{"compound": "SrCaMgSe3 (strontium calcium magnesium selenide)", "space_group": "C2/c, no. 15", "method": "HSE06", "remark": "doubtful: it includes the strain energy of another functional's geometry", "alloy formation enthalpy from the Immm parent compounds Ca2MgSe3 and Sr2MgSe3 [meV per atom]": 7.009}